Ag2ZnSnS4 (Pc) was studied in DFT-r2SCAN, where its computed E_g (direct) equals 1.088 eV. Within DFT-HSE06, MgHfN2 (magnesium hafnium nitride) (R-3m, #166) (under an applied pressure of 7.5 GPa) is found to have a computed E_g (direct) of 3.464 eV.